With GGA-PBEsol, we obtain for a thin film exposing the (11-20) face of calcium disilicide (CaSi2) (approximately 12 Å thick) an electronic density of states near the Fermi level (within about 0.2 eV) of 0.220 states/eV per atom.

With r2SCAN+rVV10, we obtain for monoclinic Nb2CN(100) surface (#12) (film 6.7 angstroms in thickness) an electronic density of states near the Fermi level (within about 0.2 eV) of 0.419 states/eV per atom.

With GGA-PBEsol, we obtain for hcp gold(0001) surface (#194) (film 12.2 angstroms in thickness) an electronic density of states near the Fermi level (within about 0.2 eV) of 0.324 states/eV per atom.

With GGA-PBEsol, we obtain for the (11-20) surface of RuNi (R-3m) (9.1 Å film) an electronic density of states near the Fermi level (within about 0.2 eV) of 1.760 states/eV per atom.

With BLYP, we obtain for orthorhombic FeNiB2(100) surface (#31) (film 9.2 angstroms in thickness) (remark: doubtful) an electronic density of states near the Fermi level (within about 0.2 eV) of 0.401 states/eV per atom.

Calculations on orthorhombic Fe2CoNiB2 (#42) with r²SCAN yield an electronic density of states near the Fermi level (within about 0.2 eV) of 0.569 states/eV per atom, a near-EF spin polarization of -52.85 % and a maximum spin magnetic moment on a single atom of 2.295 μB.

With SCC-DFTB (tight binding), we obtain for 4H-silver(0001) surface (#194) (film 11.8 angstroms in thickness) an electronic density of states near the Fermi level (within about 0.2 eV) of 0.352 states/eV per atom.

With GGA-PBE, we obtain for hexagonal ordered Ta0.5Nb0.5N(11-20) surface (#187) (film 4.4 angstroms in thickness) an electronic density of states near the Fermi level (within about 0.2 eV) of 0.736 states/eV per atom.

Calculations on monoclinic Ti3NbCN3(010) surface (#8) (film 4.5 angstroms in thickness) with WC yield an electronic density of states near the Fermi level (within about 0.2 eV) of 0.469 states/eV per atom.

Calculations on tetragonal MgCuAs(001) surface (#129) (film 12.6 angstroms in thickness) with DFT-LDA (remark: doubtful) yield an electronic density of states near the Fermi level (within about 0.2 eV) of 0.103 states/eV per atom.

Calculations on alpha-titanium(0001) surface (#194) (film 9.3 angstroms in thickness) with RPBE yield an electronic density of states near the Fermi level (within about 0.2 eV) of 1.743 states/eV per atom.

With DFT-LDA, we obtain for the (110) surface of Cr2In (I4/mmm) (4.3 Å film) an electronic density of states near the Fermi level (within about 0.2 eV) of 0.984 states/eV per atom.

Calculations on cubic TlAs (#216) with GGA-PBE (remark: doubtful) yield an electronic density of states near the Fermi level (within about 0.2 eV) of 0.086 states/eV per atom.

With GGA-PBE, we obtain for a free-standing 2D crystal of rhombohedral PtTe (#166) (thickness 1 layer) an electronic density of states near the Fermi level (within about 0.2 eV) of 0.596 states/eV per atom.

With r2SCAN+rVV10, we obtain for a thin film exposing the (001) face of ordered PtGe0.5Si0.5 (roughly 7 angstroms thick, using the ordered phase's crystallographic axes, outermost germanium atoms replaced by lead) an electronic density of states near the Fermi level (within about 0.2 eV) of 0.359 states/eV per atom.

With GGA-PBEsol, we obtain for the (10-10) surface of Ba2TiNbS6 (P-3m1) (11.7 Å film) an electronic density of states near the Fermi level (within about 0.2 eV) of 0.105 states/eV per atom.